First-principles data

Calculations on ilmenite-type zinc metasilicate with BLYP yield a calculated largest gap near E_F of 4.149 eV and a calculated gap between the highest occupied and lowest unoccupied levels of 4.149 eV.

As measured, HgSe (F-43m) has a band gap of 0.0 eV (zero-gap material). Calculations on cinnabar-type HgSe in P3221 with DD-r2SCANH+SOC yield a calculated largest gap near E_F of 1.595 eV and a calculated gap between the highest occupied and lowest unoccupied levels of 1.595 eV.

Calculations on S_{Cl} (site 2 of 2) in ordered AgCl0.75Br0.25 in I-42m, tetragonal (1 in 12) with r2SCANh yield a calculated largest gap near E_F of 1.602 eV and a calculated gap between the highest occupied and lowest unoccupied levels of 0.000 eV.

With HSE, we obtain for neutral As_{Sb} (site 2 of 2) in Ga7As5Sb2 in P1, triclinic (28-atom cell) a calculated largest gap near E_F of 0.759 eV and a calculated gap between the highest occupied and lowest unoccupied levels of 0.759 eV.

Measurements on Ni2GeO4 (Fd-3m) find an ordered moment of 2.2 μB (cubic, for Ni, 4.2 K). With HSE, we obtain for Ni2GeO4 in Fd-3m a calculated largest gap near E_F of 3.789 eV, a calculated gap between the highest occupied and lowest unoccupied levels of 3.789 eV and a maximum local spin moment of 1.711 μ_B.

With RS-DDH, we obtain for wurtzite-derived zinc silicon nitride a calculated largest gap near E_F of 5.255 eV and a calculated gap between the highest occupied and lowest unoccupied levels of 5.255 eV.

With HSE, we obtain for a neutral O interstitial in InAlO2 in R-3m (28-atom cell) a calculated largest gap near E_F of 1.463 eV and a calculated gap between the highest occupied and lowest unoccupied levels of 1.463 eV.

Calculations on In_{Ge} (6-fold site) in SrGe2O5 in C2/c, monoclinic (1 in 8) with DFT-LDA yield a calculated largest gap near E_F of 2.336 eV and a calculated gap between the highest occupied and lowest unoccupied levels of 0.000 eV.

With r²SCAN, we obtain for YTlSeTe in R3m, rhombohedral a calculated largest gap near E_F of 1.210 eV and a calculated gap between the highest occupied and lowest unoccupied levels of 1.210 eV.

With DFT-LDA, we obtain for Bi substituting for Sc in Sc4C3 in I-43d (1 in 16) a calculated largest gap near E_F of 0.542 eV and a calculated gap between the highest occupied and lowest unoccupied levels of 0.542 eV.

Calculations on neutral V_{Se} (2-fold site) in PbSe3 in Pnma, orthorhombic (32-atom cell) with HSE yield a calculated largest gap near E_F of 0.485 eV and a calculated gap between the highest occupied and lowest unoccupied levels of 0.000 eV.

Calculations on Ga_{Ge} in YAlGeO5 in Pbam, orthorhombic (1 in 4) with TM yield a calculated largest gap near E_F of 4.061 eV and a calculated gap between the highest occupied and lowest unoccupied levels of 0.000 eV.

Calculations on NaICl2 in R-3m with DD-r2SCANH yield a calculated largest gap near E_F of 3.710 eV and a calculated gap between the highest occupied and lowest unoccupied levels of 3.710 eV.

With HSE, we obtain for H_{O} (site 1 of 5) in NaBaScSi2O7 in P21/m, monoclinic (1 in 14) a calculated largest gap near E_F of 3.265 eV, a calculated gap between the highest occupied and lowest unoccupied levels of 2.253 eV, a total spin moment per cell of 1 μ_B and a maximum local spin moment of 0.101 μ_B.

Calculations on KB2TaO6 in Pmn21, orthorhombic with HSE yield a calculated largest gap near E_F of 5.272 eV and a calculated gap between the highest occupied and lowest unoccupied levels of 5.272 eV.

Calculations on a neutral P vacancy (site 3 of 6) in Ga7AlP8 in Pm (32-atom cell) with r²SCAN yield a calculated largest gap near E_F of 0.998 eV and a calculated gap between the highest occupied and lowest unoccupied levels of 0.000 eV.

With HSE, we obtain for In2Al4P5As in P3m1 a calculated largest gap near E_F of 2.153 eV and a calculated gap between the highest occupied and lowest unoccupied levels of 2.153 eV.

With HSE, we obtain for Mg substituting for Zn in Cd3ZnSe4 in Pmm2 (1 in 4) a calculated largest gap near E_F of 1.681 eV and a calculated gap between the highest occupied and lowest unoccupied levels of 1.681 eV.

With DD-r2SCANH, we obtain for potassium trichloride in P-1, triclinic a calculated largest gap near E_F of 5.252 eV and a calculated gap between the highest occupied and lowest unoccupied levels of 5.252 eV.

With GGA-PBEsol, we obtain for neutral O_{i} in Ca2AlNbO6 in P21/c, monoclinic (40-atom cell) a calculated largest gap near E_F of 3.445 eV and a calculated gap between the highest occupied and lowest unoccupied levels of 3.445 eV.

Calculations on neutral Cs_{Rb} in CsRbCa2Bi2 in P4mm, tetragonal (24-atom cell) with HSE yield a calculated largest gap near E_F of 1.589 eV and a calculated gap between the highest occupied and lowest unoccupied levels of 1.589 eV.

With r2SCANh, we obtain for Ge_{C} in aluminum tetraoxycarbide in Cmc21, orthorhombic (1 in 6) a calculated largest gap near E_F of 3.811 eV and a calculated gap between the highest occupied and lowest unoccupied levels of 3.811 eV.

With HSE, we obtain for Ba2ZnNAs in P21/m, monoclinic a calculated largest gap near E_F of 1.322 eV and a calculated gap between the highest occupied and lowest unoccupied levels of 1.322 eV.

As measured, CuInTe2 (I-42d) has a band gap of 0.97 eV (single crystal, 300 K, direct, n-type, In-annealed, optical absorption). With GGA-PBEsol, we obtain for Hf_{In} in chalcopyrite copper indium telluride (1 in 8) a calculated largest gap near E_F of 0.223 eV and a calculated gap between the highest occupied and lowest unoccupied levels of 0.000 eV.